Simulation summary

NbLaSi3 (space group P6_3/mmc), (11-20) surface plane, 6.2 Å thick film | HSE06 hybrid DFT | calculated bandgap: 0.00 eV
NiMoTi2 (space group P4/mmm) | HSE06 hybrid DFT | calculated bandgap: 0.00 eV
Pd2Te3 (space group R-3m) | HSE06 hybrid DFT | calculated bandgap: 0.00 eV
WAs (space group I4_1md) | DFT (PBEsol) | calculated bandgap: 0.00 eV
CoMnO4 (space group C2/m), 2D sheet, number of layers: 3 | r2SCAN meta-GGA | calculated bandgap: 0.42 eV
Cr2CaSrO8 (space group I-4m2), (100) surface plane, 11.1 Å thick film | r2SCAN+rVV10 | calculated bandgap: 2.66 eV
SnVS4 (space group Imma) | HSE06 hybrid DFT | calculated bandgap: 0.00 eV
Ga3Mg (space group Pm-3m), (111) surface plane, 11.9 Å thick film | BEEF-vdW | calculated bandgap: 0.00 eV